{"compound": "LaLuZr2O7", "space_group": "Imma", "method": "DFT (PBE)", "remark": "doubtful: it includes the strain energy of another functional's geometry", "mixing enthalpy with respect to Fd-3m La2Zr2O7 and Fd-3m Lu2Zr2O7 [meV atom⁻¹]": 8.081}